{"compound": "triclinic SrCa2CuF8", "space_group": "P-1, no. 2", "method": "r2SCAN", "gap slope with pressure [meV/GPa]": -42.3, "calculated gap slope with log volume [eV]": 2.54, "calculated least direct gap slope with log volume [eV]": 2.55, "log moment slope with log volume": 0.08, "hydrostatic bulk modulus [GPa]": 60.0}
{"compound": "orthorhombic CaZnZr2N4", "space_group": "Cmcm, no. 63", "method": "r2SCAN", "gap slope with pressure [meV/GPa]": -16.2, "calculated gap slope with log volume [eV]": 2.66, "calculated least direct gap slope with log volume [eV]": 2.47, "hydrostatic bulk modulus [GPa]": 164}
{"compound": "triclinic GaSe2", "space_group": "P-1, no. 2", "method": "r2SCAN+rVV10", "gap slope with pressure [meV/GPa]": 85.9, "calculated gap slope with log volume [eV]": -1.46, "calculated least direct gap slope with log volume [eV]": -1.90, "hydrostatic bulk modulus [GPa]": 17.0}
{"compound": "orthorhombic CaMnSiO4", "space_group": "Cmcm, no. 63", "method": "r2SCAN+U", "gap slope with pressure [meV/GPa]": 10.5, "calculated gap slope with log volume [eV]": -1.25, "calculated least direct gap slope with log volume [eV]": -3.07, "log moment slope with log volume": 0.06, "hydrostatic bulk modulus [GPa]": 119}
{"compound": "triclinic TlC3H2Se", "space_group": "P-1, no. 2", "method": "r2SCAN", "gap slope with pressure [meV/GPa]": -106, "calculated gap slope with log volume [eV]": 1.66, "calculated least direct gap slope with log volume [eV]": 1.13, "hydrostatic bulk modulus [GPa]": 15.6}
{"compound": "Ti2Fe2CoIrAl2", "space_group": "P-4m2", "method": "r2SCAN", "gap slope with pressure [meV/GPa]": -0.5, "calculated gap slope with log volume [eV]": 0.11, "calculated least direct gap slope with log volume [eV]": 0.06, "hydrostatic bulk modulus [GPa]": 218}
{"compound": "C22H27CoO6Ti", "space_group": "P1", "method": "r2SCAN+rVV10", "gap slope with pressure [meV/GPa]": 162, "calculated gap slope with log volume [eV]": -1.80, "calculated least direct gap slope with log volume [eV]": -1.80, "hydrostatic bulk modulus [GPa]": 11.1}
{"compound": "triclinic C7H2BrF4NO", "space_group": "P-1, no. 2", "method": "r2SCAN+rVV10", "gap slope with pressure [meV/GPa]": -128, "calculated gap slope with log volume [eV]": 1.89, "calculated least direct gap slope with log volume [eV]": 0.87, "hydrostatic bulk modulus [GPa]": 14.8}
{"compound": "orthorhombic C9H6O", "space_group": "P212121, no. 19", "method": "r2SCAN+rVV10", "gap slope with pressure [meV/GPa]": -154, "calculated gap slope with log volume [eV]": 1.69, "calculated least direct gap slope with log volume [eV]": 1.59, "hydrostatic bulk modulus [GPa]": 11.0}
{"compound": "hexagonal Ba3ScB9O18", "space_group": "P63/m, no. 176", "method": "r2SCAN", "gap slope with pressure [meV/GPa]": -4.2, "calculated gap slope with log volume [eV]": 0.22, "calculated least direct gap slope with log volume [eV]": 0.21, "hydrostatic bulk modulus [GPa]": 53.8}
{"compound": "monoclinic YScGeO5", "space_group": "C2/c, no. 15", "method": "r2SCAN", "gap slope with pressure [meV/GPa]": 31.5, "calculated gap slope with log volume [eV]": -3.64, "calculated least direct gap slope with log volume [eV]": -3.64, "hydrostatic bulk modulus [GPa]": 116}
{"compound": "monoclinic Ba2CaB2S6", "space_group": "C2/m, no. 12", "method": "r2SCAN", "gap slope with pressure [meV/GPa]": -16.1, "calculated gap slope with log volume [eV]": 0.65, "calculated least direct gap slope with log volume [eV]": 0.90, "hydrostatic bulk modulus [GPa]": 40.5}
{"compound": "orthorhombic potassium alanate", "space_group": "Pnma, no. 62", "method": "r2SCAN", "gap slope with pressure [meV/GPa]": -133, "calculated gap slope with log volume [eV]": 1.68, "calculated least direct gap slope with log volume [eV]": 1.33, "hydrostatic bulk modulus [GPa]": 12.7}
{"compound": "tetragonal RbNdTa2O7", "space_group": "P4/mmm, no. 123", "method": "r2SCAN", "remark": "4f levels left out", "gap slope with pressure [meV/GPa]": 8.6, "calculated gap slope with log volume [eV]": -0.70, "hydrostatic bulk modulus [GPa]": 81.7}
{"compound": "monoclinic CuFeAsO6", "space_group": "C2/c, no. 15", "method": "r2SCAN+U", "gap slope with pressure [meV/GPa]": -31.5, "calculated gap slope with log volume [eV]": 3.75, "calculated least direct gap slope with log volume [eV]": 3.53, "log moment slope with log volume": 0.19, "hydrostatic bulk modulus [GPa]": 119}
{"compound": "hexagonal Ba5Re3O15Br", "space_group": "P63cm, no. 185", "method": "r2SCAN", "gap slope with pressure [meV/GPa]": 14.6, "calculated gap slope with log volume [eV]": -0.85, "calculated least direct gap slope with log volume [eV]": -0.75, "hydrostatic bulk modulus [GPa]": 58.3}
{"compound": "Sr2BiRuO6", "space_group": "P21/c", "method": "r2SCAN", "gap slope with pressure [meV/GPa]": -29.7, "calculated gap slope with log volume [eV]": 4.10, "calculated least direct gap slope with log volume [eV]": 3.97, "log moment slope with log volume": 0.20, "hydrostatic bulk modulus [GPa]": 138}
{"compound": "rhombohedral MgCo2F6", "space_group": "R3, no. 146", "method": "r2SCAN+U", "gap slope with pressure [meV/GPa]": -22.3, "calculated gap slope with log volume [eV]": 1.56, "calculated least direct gap slope with log volume [eV]": 1.53, "log moment slope with log volume": 0.02, "hydrostatic bulk modulus [GPa]": 69.7}
{"compound": "LiHSeO3", "space_group": "P212121", "method": "r2SCAN", "gap slope with pressure [meV/GPa]": 23.0, "calculated gap slope with log volume [eV]": -0.53, "calculated least direct gap slope with log volume [eV]": -1.05, "hydrostatic bulk modulus [GPa]": 22.8}
{"compound": "monoclinic NiMn2O6", "space_group": "C2/m, no. 12", "method": "r2SCAN+U+rVV10", "gap slope with pressure [meV/GPa]": -60.6, "calculated gap slope with log volume [eV]": 2.70, "calculated least direct gap slope with log volume [eV]": 1.43, "log moment slope with log volume": 0.11, "hydrostatic bulk modulus [GPa]": 44.5}
{"compound": "FeAsSe", "space_group": "P21/c", "method": "r2SCAN", "gap slope with pressure [meV/GPa]": 9.6, "calculated gap slope with log volume [eV]": -1.30, "calculated least direct gap slope with log volume [eV]": -1.28, "hydrostatic bulk modulus [GPa]": 135}
{"compound": "rhombohedral LaCu3S3", "space_group": "R-3, no. 148", "method": "r2SCAN", "gap slope with pressure [meV/GPa]": -9.7, "calculated gap slope with log volume [eV]": 0.76, "calculated least direct gap slope with log volume [eV]": -1.22, "hydrostatic bulk modulus [GPa]": 78.7}
{"compound": "tetragonal Sr2GaNbO6", "space_group": "I4/m, no. 87", "method": "r2SCAN", "gap slope with pressure [meV/GPa]": 18.8, "calculated gap slope with log volume [eV]": -3.33, "calculated least direct gap slope with log volume [eV]": -3.33, "hydrostatic bulk modulus [GPa]": 177}
{"compound": "C12H14N2NiO4", "space_group": "C2/c", "method": "r2SCAN+rVV10", "gap slope with pressure [meV/GPa]": -149, "calculated gap slope with log volume [eV]": 5.17, "calculated least direct gap slope with log volume [eV]": 5.12, "log moment slope with log volume": -0.01, "hydrostatic bulk modulus [GPa]": 34.8}